Calculated properties

compound	symmetry	theory	result	experiment
orthorhombic CsCuZnS2	Cmme, no. 67	r2SCAN	calculated band gap 2.38 eV	-
triclinic Ba9Hf7O21(OH)4	P1, no. 1	HSE06	calculated band gap 4.93 eV	-
tetragonal LiYSiO4	I-4, no. 82	HSE06	calculated band gap 6.57 eV	-
α-UO3	P-3m1, no. 164	r2SCAN+rVV10	shear modulus 55 GPa; Young's modulus 152 GPa	-
AgMnCrF6	R3	PBE	volume 14.2 Å³ per atom	-
tetragonal PtBr4	I41/a, no. 88	r2SCAN+rVV10	density 6.01 g/cm³; energy above competing phases -59 meV/atom; cohesive energy 2.73 eV/atom	PtBr4 (Pbca): cohesive energy = 2.43 eV per atom (heats of formation)
orthorhombic WIrSi	Pnma, no. 62	PBE	energy of formation -0.37 eV per atom	-
As4Te3	R-3m	r2SCAN+rVV10	density 6.33 g/cm³; cohesive energy 2.71 eV/atom; states at Fermi level 0.09 per eV per atom	-